In3P2As in I-4m2, #119 was studied in SCAN+rVV10 (remark: doubtful: it includes the strain energy of another functional's geometry), where its energy relative to the P-4m2 order with 44% unlike pairs equals 0.069 meV/atom.